First-principles data

HSE06 hybrid DFT run on BaSnF4 (Amm2) (remark: doubtful: it includes the strain energy of another functional's geometry) finished: ΔE_f = -3.15 eV/atom
PET-OMat-S (machine-learned potential) run on MgZrPdZn (F-43m, cubic) finished: Voigt–Reuss–Hill shear modulus = 40.97 GPa, VRH Young's modulus = 108.5 GPa, elastic stiffness constant C11 = 135.1 GPa, elastic stiffness constant C12 = 86.29 GPa, elastic stiffness constant C44 = 57.96 GPa, Poisson's ratio (Voigt–Reuss–Hill average) = 0.324
optB88-vdW run on TaTe4 (P4/mcc, tetragonal), +1.12% shear deformation between [110] and [001] finished: elastic strain energy = 0.135 meV/atom, shearing stress = 0.131 GPa
GGA-PBEsol run on MgSnPBi (I212121) (remark: without LO-TO splitting) finished: highest phonon wavenumber at q = 0 (without LO–TO splitting) = 340 cm-1
GGA-PBEsol run on Sr2MgSb2 (Cmc21) finished: incompressibility = 33 GPa
rVV10 run on MgThIBr5 (Cm, monoclinic) finished: ΔE_f = -1.81 eV/atom
SOGGA run on AgGaTe2 (I-42d) finished: ΔE_f = -0.19 eV/atom; vs expt.: formation enthalpy = -140.2 kJ/mol
PET-OMat-S (machine-learned potential) run on InBiO2 (P63/mmc, hexagonal) finished: minimum optical phonon frequency ω_min at the Γ point (imaginary modes negative) = 13.88 cm-1
GGA-PBEsol run on MgAgAsO4 (Cmcm, orthorhombic) finished: static k value = 12.3
r2SCAN meta-GGA run on LaAuO3 (R-3c, rhombohedral), cell parameters taken from LaCuO3 finished: average distance from each atom to its closest neighbor = 2.041 Å, average distance from the Au site to its 6 nearest neighbors = 1.991 Å
r²SCAN+SOC run on PdSnSb2 (Cmmm) finished: atomic volume = 24.7 Å^3/atom
r2SCAN meta-GGA run on ordered In0.5Al0.5P0.75As0.25 (P-4m2, tetragonal), cell parameters taken from In2Ga2P3As finished: average distance from each atom to its closest neighbor = 2.458 Å, average distance from the Al site to its 4 nearest neighbors = 2.401 Å
HSE06 hybrid DFT run on CdWS4 (I41/a, tetragonal) finished: average distance from each atom to its closest neighbor = 2.252 Å, unit-cell parameter a = 5.486 Å, average distance from the Cd site to its 8 nearest neighbors = 3.217 Å
r2SCAN meta-GGA run on ordered In0.5Al0.5P0.5Sb0.5 (R3m, rhombohedral) finished: unit-cell parameter a = 4.255 Å, lattice parameter c = 42.00 Å, crystal density = 4.456 g/cc, average distance from each atom to its closest neighbor = 2.539 Å, minimum first-shell distance around Sb = 2.634 Å, d_max from Sb to its first coordination shell = 2.814 Å
vdW-DF-cx run on Rb2AsCl5 (I4mm, tetragonal) finished: atomic volume = 30.5 Å^3/atom
TPSS run on MgTaRuIr (F-43m) finished: ΔE_f = -0.52 eV/atom